DFT results

formula; symmetry; system; theory; remark; result
Ir2Ru2EuBaGe4; C222, No. 21; -; HSE06 hybrid DFT; -; "density of states within about 0.4 eV of the Fermi level 0.301 states/eV per atom; spin polarisation near the Fermi level 3.76 %; largest spin moment on one atom 6.968 μB; energy of mixing from BaRuIrGe2 and EuRuIrGe2 in the I-4m2 structure 16.55 meV/atom"
dicopper tin trisulfide (Cu2SnS3); Imm2, No. 44; -; HSE06 hybrid DFT; doubtful; theoretical band gap 0.60 eV
P2Te3; C2/m, No. 12; -; CAM-B3LYP; -; theoretical band gap 2.77 eV
NbTaHfC3; P-3m1, No. 164; -; DFT (PBEsol); -; phonon-limited resistivity at 300 K 23.1 μΩ cm
tellurium disulfide (TeS2); P41212, No. 92; -; HSE06 hybrid DFT; -; theoretical band gap 1.74 eV
Cu2RbK3Sb2; Pm, No. 6; -; HISS; -; electron effective mass 0.39 electron masses
WMoSi4; P4/mmm; -; PET-OMat-S (machine-learned potential); -; highest zone-centre vibration of the computed cell 430.8 cm⁻¹
Si2MoVN4; P3m1, No. 156; -; MACE-MPA-0 (machine-learned potential); -; formation energy -0.49 eV per atom
W2Ti; P-3m1, No. 164; -; r2SCAN meta-GGA; -; "resistivity times mean free path, ρλ (in the basal plane) 6.846 10⁻¹⁶ Ω m²; resistivity times mean free path, ρλ (along c) 7.614 10⁻¹⁶ Ω m²"
Sr2LiNa3O4; Cm, No. 8; -2% biaxial strain in the (100) plane; RS-DDH; -; theoretical smallest direct gap 5.708 eV
TiHf2Li; P4/mmm, No. 123; -; r2SCAN meta-GGA; -; "density 8.611 g/cm³; mean distance to the nearest neighbour 2.977 Å; lattice constant a 3.075 Å; mean distance from the Li site to its 12 nearest neighbours 3.093 Å"
Au3TaTe4; P-43m; -; DFT (PBEsol); -; static dielectric constant 11.8